Simulation summary

HSE06 predicts that P substituting for N in Ta4Al2CN (space group P-3m1) (1 in 4) has an average DOS within approximately ±0.4 eV of the Fermi level of 0.250 states/eV per atom.
r2SCAN gives In substituting for Si in Li2CdSiO4 (space group Pmn21) (1 in 4) a substitution energy of 8.03 eV.
PBEsol predicts that a neutral Te-on-Ti antisite in a sheet of GeTiTe3 (30-atom cell) has an average DOS within approximately ±0.4 eV of the Fermi level of 0.558 states/eV per atom, a spin polarisation near the Fermi level of 11.74 %, a net μ_spin per cell of 1.384 μ_B and a highest spin magnetic moment among all atomic sites of 0.354 μ_B.
r2SCAN gives iron replacing cobalt in intermetallic NbIrCo2 (space group P4/mmm, No. 123) (on 1 of 16 sublattice sites) an average DOS within approximately ±0.4 eV of the Fermi level of 0.679 states/eV per atom, a spin polarisation near the Fermi level of -56.48 % and a highest spin magnetic moment among all atomic sites of 2.476 μ_B.
PBEsol predicts that a neutral C-on-N antisite (site 2 of 4) in Zr3Nb5C4N4 (space group P1) (32-atom cell) has an average DOS within approximately ±0.4 eV of the Fermi level of 0.338 states/eV per atom.
r2SCAN predicts that a neutral Si vacancy (site 2 of 3) in Fe4AlSi3 (space group P4/mmm) (32-atom cell) has a mean radial displacement of the defect's first coordination shell (positive outward) of 0.035 Å and a maximum host-atom displacement of 0.058 Å.
r2SCAN+SOC gives the (11-20) surface of Ga3B2P3Sb2 (space group R3m, No. 160) (5.6 Å thick) an electron affinity χ of 4.66 eV.
MACE-MPA-0+D3(BJ) (machine-learned potential) predicts that YSiTe3 (space group P-31m) (remark: without LO-TO splitting) has a top zone-centre optical mode of 499 cm⁻¹.
HISS gives the (100) surface of Pb2SnSe3 (space group Cmmm) (9.1 Å film) an ionization potential of 4.48 eV.
HSE06 predicts that the (110) surface of Sc3Zn2In (space group P4/mmm) (11.7 Å film) has a theoretical energy band gap of 0.00 eV.
optPBE-vdW predicts that intermetallic Zr6MnSn2 (space group P-62m, No. 189) has an E_f of -0.36 eV atom⁻¹.
MS2 gives a sheet of ThNI (space group P4/nmm) (3 layers) an electron affinity χ of 3.19 eV.